Computed values

Calculations on TiIrSi (space group Pnma) (at 5 GPa) with DFT (r2SCAN) yield a density of states within about 0.4 eV of the Fermi level of 0.597 states/eV per atom.

With DFT (r2SCAN), we obtain for monoclinic NiIrMo (space group #11) a density of states within about 0.2 eV of the Fermi level of 0.735 states/eV per atom.

With PBEsol+SOC, we obtain for tetragonal Cu2GdP2 (space group #139) a magnetic moment of 1.37 μB per atom.

With PBEsol+DMFT, we obtain for tetragonal AlMn2 (space group #139) a largest lasting moment of a d shell in the paramagnet of 0.357 μB, a largest instantaneous moment of a d shell of 2.003 μB and a mass enhancement of the quasiparticles of 1.474.